Calculated properties

isolated slab with 6 metal-atom layers built from bulk ferroelectric Pca21 ZrO2 in the (001) orientation, c-polar, 1×2 cell, 2 OH⁻ on the +P face and 2 H⁺ on the −P face, 1 Ta-for-Zr and 1 N-for-O per 53 Å² cell, dopants in the surface cation layer at the +P end; r²SCAN+rVV10 (remark: this method missed its lab check; includes a lasting rearrangement of the host); E_seg relative to the middle of the film (negative means favorable): -1.121 eV per Ta